Calculated properties

* CoSi2 (Fm-3m), fluorite-type structure, in compression along [111], other stresses relaxed: r2SCAN (remark: past the first instability in r2SCAN) deformation energy (8% compressive strain) 79.6 meV atom⁻¹, deformation energy (10% compressive strain) 129.5 meV atom⁻¹, deformation energy (12% compressive strain) 194.0 meV atom⁻¹, deformation energy (14% compressive strain) 275.3 meV atom⁻¹, deformation energy (16% compressive strain) 374.8 meV atom⁻¹, deformation energy (18% compressive strain) 491.4 meV atom⁻¹